Calculated properties

- Zn$_5$NiO$_6$ (C2/m), +4.5% shear strain between [100] and [010]: OFR2 calculated VBM–CBM gap 0.58 eV
- ordered In$_{0.5}$Ga$_{0.5}$S$_{0.5}$Se$_{0.5}$ (P6$_3$mc): sX-LDA calculated VBM–CBM gap 1.12 eV